compound	system	theory	remark	Ea [eV]	energy of reaction to the adsorbed products [eV]	reaction energy including product desorption [eV]	byproduct desorption energy, E_des [eV]
amorphous SiO2 surface with an OH density of 4.1 nm⁻²	reaction C2H5O* → C2H4 + OH* at a full inhibitor layer of ethanol (bound by EtOH + OH* → C2H5O* + H2O; 3.4 per nm²), 1.45 nm² cell	r²SCAN+rVV10	this method missed its lab check on layers' densities and losses; one patch of a glass that a learned potential made; the slab has a lower form	2.53	0.56	0.98	0.42